First-principles data

Formula & System & Functional & Remark & Result \\
\hline
H-decorated O vacancy near the interface of amorphous HfO2 on amorphous SiO2 (interface model 2) & 1.0 Å into the amorphous HfO2 from interface 1 & HISS & one site in one model; the passivant doesn't stay bonded at the defect; a nearby site is lower; a lower state of another sort isn't counted; its depth differs with its charge; the same calculation in HSE06 missed its lab check & (+3/+1) charge transition level above the a-HfO2 VBM 3.37 eV \\
hydroxylated monoclinic HfO2(-111), with 2.3 terminal OH and 2.3 bridging OH per nm² & band of the symmetric Hf-O stretch of OH bonded to two Hf (mixed with the bend of OH bonded to two Hf; Hf-O stretch of OH bonded to two Hf; 2 modes per cell) at the reacting site before the step O-H* + O-HfCl3* → (O)2HfCl2* + HCl (earlier: HfCl4 binds at O-H and loses Cl as HCl), 1.3 nm² cell & rev-vdW-DF2 & not checked against measurements; less sure, as it couples to atoms that were held & integrated IR absorption intensity per cell, polarised along the surface normal 20 km/mol \\